Compound & Symmetry & Case & Method & Remark & Result \\
\hline
AgZnPS4 & Pna21, orthorhombic & - & r²SCAN & - & phonon cutoff frequency 572 cm⁻¹; highest zone-center longitudinal optical phonon frequency 572 cm⁻¹; mean phonon frequency 235 cm⁻¹; Debye temperature Θ_D based on the mean phonon frequency ⟨ω⟩ 451 K; width of the widest forbidden frequency range between phonon bands 88 cm⁻¹; zero-point vibrational energy (ZPVE) 43.7 meV/atom \\
14H-SiC & P3m1 & at 300 K & r²SCAN & - & 50% thermal conductivity accumulation frequency 185 cm⁻¹; 90% thermal conductivity accumulation frequency 360 cm⁻¹ \\
Mg2SnSiN4 & I-42m, tetragonal & holes & r2SCAN + SOC & - & Seebeck coefficient S at T = 300 K and doping concentration 1e+18 cm⁻³ 636 μV K⁻¹; Seebeck coefficient S at T = 300 K and doping concentration 1e+19 cm⁻³ 437 μV K⁻¹; Seebeck coefficient S at T = 300 K and doping concentration 1e+20 cm⁻³ 239 μV K⁻¹; Seebeck coefficient S at T = 300 K and doping concentration 1e+21 cm⁻³ 61 μV K⁻¹ \\
magnesium selenite & Pnma, orthorhombic & electrons & HSE06 + SOC & - & Seebeck coefficient S at T = 600 K and doping concentration 1e+18 cm⁻³ -707 μV K⁻¹; Seebeck coefficient S at T = 600 K and doping concentration 1e+19 cm⁻³ -508 μV K⁻¹; Seebeck coefficient S at T = 600 K and doping concentration 1e+20 cm⁻³ -311 μV K⁻¹; Seebeck coefficient S at T = 600 K and doping concentration 1e+21 cm⁻³ -126 μV K⁻¹ \\
Pb2Te3 & C2/c, monoclinic & holes & r2SCAN + SOC & The undoped crystal's own electrons and holes change the coefficient by 10 μV/K or more up to 10¹⁸ per cm³ at 300 K, up to 10¹⁹ at 600 K and up to 10²⁰ at 900 K, and the second set's often at heavier doping and lower temperature too. Those values hang on the gap, and on giving electrons and holes the same relaxation time. r2SCAN usually makes a gap too narrow. HSE06 gives these bands a gap of 0.42 eV & maximum S²σ/τ at 300 K 16 ×10¹⁰ W/(m K² s); maximum S²σ/τ at 600 K 37 ×10¹⁰ W/(m K² s); maximum S²σ/τ at 900 K 52 ×10¹⁰ W/(m K² s) \\
Pd3As2S8 & P-3m1, trigonal & - & r2SCAN+rVV10 & - & c_V(298 K) 0.396 kJ/(kg K) \\
matlockite-type strontium fluorobromide & - & - & r²SCAN & - & distance to the convex hull 0.0 meV/atom; cohesion energy 4.72 eV/atom; density 4.70 g cm⁻³ \\
BaSbTe2F & P4/nmm, tetragonal & - & r2SCAN+rVV10 & has imaginary modes & softest phonon mode frequency (negative if unstable) -103 cm⁻¹ \\
NaMnO2 & Pmmn & - & r2SCAN+U & - & one-dimensional r.m.s. amplitude of vibration of sodium atoms at 298 K 0.091 Å; one-dimensional r.m.s. amplitude of vibration of manganese atoms at 298 K 0.068 Å; one-dimensional r.m.s. amplitude of vibration of oxygen atoms at 298 K 0.078 Å \\
Cu2WO5 & C2/m & - & r²SCAN & - & E_form -1.5 eV/atom \\
BaSr4Te5 & I4/mmm, tetragonal & electrons & r2SCAN + SOC & - & Seebeck coefficient S at T = 600 K and doping concentration 1e+18 cm⁻³ -547 μV K⁻¹; Seebeck coefficient S at T = 600 K and doping concentration 1e+19 cm⁻³ -351 μV K⁻¹; Seebeck coefficient S at T = 600 K and doping concentration 1e+20 cm⁻³ -171 μV K⁻¹; Seebeck coefficient S at T = 600 K and doping concentration 1e+21 cm⁻³ -47 μV K⁻¹ \\
tialite (aluminium titanate) & - & - & r²SCAN & - & square root of the 1D mean-square displacement of O at 0 K 5.2 pm; square root of the 1D mean-square displacement of O at 300 K 6.9 pm; square root of the 1D mean-square displacement of Al at 0 K 4.3 pm; square root of the 1D mean-square displacement of Al at 300 K 6.0 pm; square root of the 1D mean-square displacement of Ti at 0 K 3.6 pm; square root of the 1D mean-square displacement of Ti at 300 K 5.5 pm \\